When an In atom (bonded to 5 O; to 6 O without the defect; 2.60 Å from the defect) at an O vacancy (charge 0; the missing O was bonded to 4 In; nearest metals In at 1.6 Å, In at 2.2 Å, In at 2.2 Å, In at 2.6 Å and In at 3.6 Å) in amorphous indium-gallium oxide (2:1 In:Ga) is calculated with HSE06 on r²SCAN geometries (remark: such values missed their lab check, which had only other elements; a learned potential made the glass), the quadrupole coupling C_Q of ¹¹⁵In is -268 MHz. We ran HSE06 hybrid DFT on V_In near the interface of coherently strained In0.5Ga0.5As on InP(001) (5.1-Å depth into In0.5Ga0.5As relative to interface 1, bonded to 4 As atoms) (remark: one site in one model; a metastable level; the defect moves or rebonds away from this site; this method missed its lab check) and found that its transition level above valence band of InP (0/-1) is 0.77 eV and its transition level below conduction band of InP (0/-1) is 0.55 eV. When a single aluminum adatom at a close-packed step of Ni(100) is calculated with transition-state theory on r²SCAN+rVV10 with RPBE's prefactor (remark: this method missed its lab check on barriers), the rate per path of descending the step by a hop (25 °C) is 0.00014 s⁻¹, the rate per path of descending the step by a hop (100 °C) is 0.31 s⁻¹, the rate per path of descending the step by a hop (250 °C) is 2200 s⁻¹ and the rate per path of descending the step by a hop (400 °C) is 290000 s⁻¹. When a freestanding AlN thin film with (11-20) orientation and 10 cation layers derived from the wurtzite structure (P63mc) (H2O adsorbed on both faces, 4 per 27 Å² on each) is calculated with one-shot HSE06 on r²SCAN+rVV10 orbitals and geometries (remark: not checked against measurements; some molecules are loosely bound and turn easily; sensitive to the arrangement of H; the k-mesh can miss a band edge), the ionisation energy (mean of both faces) is 6.61 eV and the electron affinity (mean of both faces) is 0.90 eV. We ran r²SCAN ΔSCF on r²SCAN+rVV10 geometries on a surface O atom (bonded to Si, and to N of the adsorbate; 0.1 Å above the adsorbate-free surface's top heavy atom) beside reacted atomic N (turned into NH (with H from the slab, on O)) on hydroxylated α-cristobalite SiO2(101) (single silanols, 4.9 OH/nm²) (0.61 nm⁻² coverage) (remark: its lab check passed, but had no case like this; other products may be lower) and found that its core-level O 1s binding energy (from the vacuum level of the adsorbate-free surface, calibrated to one measured line) is 539.63 eV, its core-level O 1s binding-energy shift (relative to the substrate's own line) is 1.66 eV, its initial-state part of the O 1s shift (relative to the substrate's own line) is 1.60 eV and its final-state (screening) part of the O 1s shift (relative to the substrate's own line) is 0.06 eV. When the reaction Ir(hfac)(CO)2* → Ir(hfac)(CO)* + CO* on Ir(111) precovered with 15.5 Zn per nm² (1.61 nm² cell, hfac: hexafluoroacetylacetonate) is calculated with harmonic transition-state theory on RPBE//rev-vdW-DF2 (remark: may be too fast, as any rise to the separated fragments isn't counted; the reactant is unbound in this method, so this means little), the log10 of the forward rate constant in s⁻¹ (200 °C) is -2.3, the log10 of the forward rate constant in s⁻¹ (300 °C) is 0.3 and the log10 of the forward rate constant in s⁻¹ (400 °C) is 2.2. When a vacancy of N next to interstitial H in β-Si3N4 (P63/m) (on the N site with 3 Si neighbours at a mean 1.74 Å, net spin 1 μB at charge -1 and 0 μB at charge -2, in a metastable form at charge -1) is calculated with r2SCAN meta-GGA (remark: one charge is never the lowest (negative U); from an extrapolated curve; such barriers missed their lab check, and real ones can be far lower), the classical capture barrier from the configuration-coordinate curves (hole capture at charge -2) is 1.37 eV. When an O atom (bonded to 2 In, 1 Ga and 1 Zn; 3.97 Å from the defect) at interstitial H (charge -1; as a hydroxyl; nearest metals Ga at 2.5 Å, Ga at 2.6 Å, Ga at 2.6 Å, In at 2.8 Å and In at 2.8 Å) in In-Ga-Zn oxide (amorphous, 3:2:1 metal atomic ratio) is calculated with r2SCAN meta-GGA (remark: such values missed their lab check; a learned potential made the glass; it may ionize in a larger cell; metals trap two of the electrons, and in HSE06 such forms are almost never as stable as charge +1; includes a lasting rearrangement of the glass; the sign means little, as η is near 1), the quadrupole coupling C_Q of ¹⁷O is 2.61 MHz and the field-gradient asymmetry η is 0.93. When Σ3 (112)[1-10] symmetric tilt grain-boundary diffusion of the substitutional W–vacancy pair, vacancy on Ni sites, in CsCl-type NiAl is calculated with RPBE (remark: not checked against measurements), the segregation energy from the same defect in bulk NiAl (negative if bound) is -0.44 eV. When Ge on Al's site next to Hf on Al's site in α-Al2O3 (R-3c) (charge -1, spin 1/2, about C3 symmetry, nucleus: Hf with 6 O at 2.00 to 2.17 Å, part of the defect, 2.7 Å from the atom with the most spin) is calculated with r²SCAN on HSE06 geometries, the net spin on the atom (in its Voronoi cell) is 0.146 electrons. When an α-In2Se3-type monolayer of In2S2Se (S-In-Se-In-S from the bottom) (in a form with sixfold metals and the middle anion off-centre, on the polar form's lattice) is calculated with DFT-LDA (remark: not checked against measurements), the energy relative to the polar form is -103.26 meV per 5-atom cell. We ran ωB97M-V//ωB97X-D3(BJ) on the gas-phase dissociative ionization e⁻ + Sb(tBu)Cl2 → Sb(tBu)Cl + Cl⁺ + 2 e⁻ (remark: not checked against measurements) and found that its thermochemical threshold energy at 0 K is 16.48 eV.